DFT results

compound, space group, system, theory, remark, result
FeB-type NiY, -, "(001) slab, film thickness 5.5 Å", DFT-PBEsol, doubtful: it includes the strain energy of another functional's geometry, surface energy γ 1.3 J/m2
Sn3Rb, -, "slab model of the (0001) surface, t ≈ 8 Å, outermost Rb atoms replaced with Li", DFT-PBEsol, -, workfunction 3.4 eV
ordered MoTe1.5S0.5, Cm, -, HSE06@PBE, -, theoretical band gap 1.0 eV
tantalum monophosphide (TaP), P-6m2, "point defect Zr_Ta, (0001)-oriented, in-plane biaxial strain of -1.2%, 1 of 18 sites doped", WC, doubtful: it includes the strain energy of another functional's geometry, substitution energy E_sub -0.2 eV
CaMg, -, "(11-20) film, about 7 Å thick ({110} on the underlying cubic axes), with La for the outermost Ca", DFT-PBE, -, workfunction 2.7 eV
HfGeSi4N8, P1, -, GFN1-xTB (tight binding), -, Hill-averaged shear modulus GH 54.14 GPa; E_VRH 147.1 GPa; highest Γ-point phonon frequency of the simulation cell 890.9 cm-1
Hf2CN, R-3m, "point defect W_Hf, sublattice concentration 1/14", AM05, -, electronic DOS in a window of about ±0.4 eV centered on the Fermi energy 0.212 states/eV per atom
MnCrSe2, P-3m1, -, DFT-PBE, not the ground state, net magnetization 1.9 μ_B/atom
Sn2ZnMg3O8, R-3m, "point defect Sb_Sn, sublattice concentration 1/4", DFT-PBEsol, -, unit-cell parameter a 6.120 Å; c-axis length 14.82 Å; mean dopant–neighbour distance over the 4 closest atoms 1.989 Å; ΔV/V (per-atom volumes) 0.791 %
Ni3Co3PdFe2, P31m, -, DFT (LDA), doubtful: it includes the strain energy of another functional's geometry, enthalpy of mixing ΔH_mix from the P3m1 end members FeCoNi and PdCoNi 2.738 meV per atom
Ga2SbBi, I-42d, "point defect Te_Bi, sublattice concentration 1/8", r2SCAN+D4, doubtful: it includes the strain energy of another functional's geometry, substitution energy E_sub -0.2 eV
ordered Al0.5Ga0.5Cl3, -, "point defect Pb_Ga in a sheet, sublattice concentration 1/4", PBE+D3, -, electron affinity (EA) 6.5 eV